Relaxed structures from a DFT study of interstitial Ta in Zn4SeS3 (P-43m)

They can include metastable forms and reference structures, such as a clean host or a free molecule. Learned potentials proposed many of the starting structures, and made any amorphous part.

A periodic cell (S18Se6TaZn24, net moment 1 μB), relaxed in DD-RSH-CAM with forces of up to 0.14 eV/Å left:
49
Lattice="-5.4591 -5.4591 5.4591 -5.4591 5.4591 5.4591 -5.4591 0 -10.9182" pbc="T T T"
Zn -9.506 -1.369 -6.858
Zn -6.844 1.354 -6.879
S -8.232 -2.967 -5.675
S -8.211 2.684 -5.562
Se -10.88 -0.006 -5.431
Se -5.535 -0.028 -5.387
Zn -9.761 -4.105 -4.095
Zn -9.551 1.506 -4.079
Zn -4.125 1.367 -3.984
Zn -7.063 -1.099 -3.816
S -10.975 -2.717 -2.716
S -2.711 0.031 -2.718
S -5.462 2.745 -2.688
S -10.947 2.791 -2.739
S -8.398 0.277 -2.528
Zn -8.72 -2.133 -2.138
Zn -12.273 1.268 -1.602
Zn -6.83 1.467 -1.358
Zn -3.938 -1.337 -1.307
Zn -9.584 4.031 -1.31
Zn -7.075 -3.808 -1.081
Se -5.481 -0.031 -0.005
S -8.111 2.811 0.002
Se -10.983 0.067 0.079
S -8.415 -2.526 0.276
Zn -12.305 -1.57 1.314
Zn -9.242 1.276 1.3
Zn -1.432 -1.385 1.409
Zn -4.08 1.396 1.369
Zn -6.829 4.12 1.428
Zn -6.801 -1.423 1.482
Ta -12.43 1.743 1.768
S -13.74 -0.211 2.553
S -2.748 0.009 2.709
S -10.457 2.674 2.688
S -5.462 2.725 2.704
S -5.397 -2.748 2.752
S -8.082 -0.026 2.806
Zn -6.875 -4.009 4.035
Zn -9.556 -1.326 4.049
Zn -6.807 1.419 4.094
S -8.239 -2.723 5.416
Se -10.997 0.082 5.413
Se -5.541 5.4 5.371
S -8.155 2.701 5.5
Zn -6.859 -1.452 6.79
Zn -9.536 1.378 6.829
S -8.215 -0.08 8.073
Zn -9.514 -1.403 9.469

A periodic cell (S18Se6TaZn24, charge -1), relaxed in DD-RSH-CAM with forces of up to 0.20 eV/Å left:
49
Lattice="-5.4591 -5.4591 5.4591 -5.4591 5.4591 5.4591 -5.4591 0 -10.9182" pbc="T T T"
Zn -6.906 1.326 -6.866
S -8.089 -2.858 -5.813
S -8.237 2.673 -5.537
Se -10.895 -5.372 -5.408
Se -10.897 -0.042 -5.429
Se -5.51 -0.035 -5.414
Zn -9.542 1.464 -4.08
Zn -4.059 1.319 -4.013
Zn -9.744 -3.858 -3.86
Zn -7.044 -1.155 -3.849
S -10.919 2.788 -2.798
S -2.685 -0.011 -2.694
S -5.403 2.667 -2.699
S -11.181 -2.564 -2.574
S -8.37 0.255 -2.538
Zn -8.753 -2.159 -2.181
Zn -12.218 1.264 -1.652
Zn -4.015 -1.403 -1.371
Zn -14.973 -1.333 -1.371
Zn -6.827 1.461 -1.362
Zn -9.553 4.014 -1.348
Zn -7.083 -3.833 -1.15
Se -5.473 -0.036 -0.002
S -8.096 2.794 0.017
Se -10.988 0.071 0.081
S -8.4 -2.538 0.256
Zn -12.232 -1.639 1.297
Zn -9.258 1.278 1.308
Zn -1.4 -1.343 1.385
Zn -4.09 1.411 1.381
Zn -6.803 4.105 1.425
Zn -6.825 -1.417 1.467
Ta -12.591 1.695 1.702
S -13.581 -0.349 2.631
S -10.54 2.618 2.649
S -5.444 -2.755 2.736
S -2.777 -0.004 2.688
S -8.077 -0.02 2.814
S -5.437 2.754 2.752
Zn -4.061 -1.407 4.046
Zn -9.576 -1.327 4.023
Zn -6.857 -4.045 4.073
Zn -6.798 1.419 4.107
S -8.268 -2.732 5.394
Se -10.988 0.087 5.415
S -8.145 2.735 5.485
Zn -6.954 -1.433 6.787
Zn -9.543 1.42 6.815
S -8.262 -0.033 8.078

A periodic cell (S18Se6TaZn24, charge -3), relaxed in DD-RSH-CAM:
49
Lattice="-5.4591 -5.4591 5.4591 -5.4591 5.4591 5.4591 -5.4591 0 -10.9182" pbc="T T T"
Zn -6.82 -1.401 -9.439
Zn -6.925 1.432 -7.022
S -8.238 -2.927 -5.751
Se -5.341 0.232 -5.637
S -8.299 2.598 -5.601
Se -10.923 -5.404 -5.355
Se -10.944 -0.016 -5.422
Zn -6.661 -1.253 -4.172
Zn -9.578 1.454 -4.046
Zn -9.598 -3.861 -3.869
S -8.169 0.191 -2.788
S -11.114 -2.537 -2.703
S -10.914 2.735 -2.676
S -2.772 -0.054 -2.633
S -5.411 2.639 -2.636
Zn -8.501 -2.133 -2.261
Zn -12.22 1.19 -1.456
Zn -9.428 4.17 -1.513
Zn -6.898 1.398 -1.35
Zn -4.087 -1.464 -1.269
Zn -15.021 -1.344 -1.345
Zn -7.01 -3.893 -1.1
S -8.099 2.884 -0.05
Se -10.864 -0.029 0.099
Se -5.511 -0.026 0.057
S -8.281 -2.521 0.267
Zn -10.151 2.419 0.8
Zn -12.126 -1.778 1.145
Zn -4.127 1.414 1.414
Zn -9.456 -4.041 1.475
Zn -6.864 4.031 1.537
Zn -6.853 -1.369 1.602
Ta -12.411 1.693 1.747
S -13.564 -0.425 2.325
S -2.808 -0.039 2.702
S -5.468 -2.791 2.786
S -8.183 0.019 2.761
S -5.491 2.695 2.83
S -10.376 2.161 3.21
Zn -9.567 -1.28 4.01
Zn -6.893 -4.088 4.124
Zn -4.106 -1.419 4.098
Zn -6.95 1.345 4.107
S -8.303 -2.749 5.42
Se -11.008 -0.045 5.556
S -8.127 2.723 5.597
Zn -6.993 -1.418 6.779
Zn -9.566 1.388 6.851
S -8.27 -0.046 8.142

A periodic cell (S18Se6TaZn24, charge -2, net moment 1 μB), relaxed in DD-RSH-CAM with forces of up to 0.22 eV/Å left:
49
Lattice="-5.4591 -5.4591 5.4591 -5.4591 5.4591 5.4591 -5.4591 0 -10.9182" pbc="T T T"
Zn -6.89 1.457 -6.997
Zn -9.537 -1.392 -6.83
S -8.298 -2.97 -5.677
Se -5.374 0.238 -5.588
S -8.283 2.622 -5.582
Se -10.928 -0.014 -5.427
Zn -6.695 -1.179 -4.071
Zn -9.639 -4.054 -4.03
Zn -9.586 1.466 -4.042
Zn -12.314 4.026 -3.977
S -10.972 -2.647 -2.765
S -2.789 -0.04 -2.66
S -8.211 0.198 -2.747
S -10.933 2.739 -2.652
S -5.442 2.685 -2.638
Zn -8.548 -2.155 -2.25
Zn -9.478 4.209 -1.493
Zn -12.238 1.186 -1.429
Zn -6.88 1.393 -1.35
Zn -4.032 -1.44 -1.249
Zn -6.984 -3.905 -1.049
S -8.074 2.926 -0.095
Se -5.502 -0.036 0.049
Se -0.075 -0.048 0.012
Se -10.868 -0.049 0.09
S -8.28 -2.535 0.244
Zn -10.132 2.465 0.679
Zn -12.188 -1.709 1.188
Zn -4.11 1.399 1.395
Zn -9.491 -4.006 1.484
Zn -6.868 4.031 1.547
Zn -6.859 -1.356 1.598
Ta -12.291 1.735 1.736
S -13.609 -0.291 2.391
S -8.209 0.035 2.746
S -2.773 -0.019 2.713
S -5.456 -2.775 2.796
S -5.492 2.666 2.798
S -10.452 2.21 3.228
Zn -9.545 -1.285 4.029
Zn -6.91 -4.072 4.093
Zn -6.94 1.324 4.096
Zn -4.098 4.064 4.057
S -8.269 -2.738 5.437
Se -10.996 -0.053 5.578
S -8.138 2.685 5.593
Zn -6.911 -1.441 6.796
Zn -9.556 1.367 6.885
S -8.225 -0.078 8.145
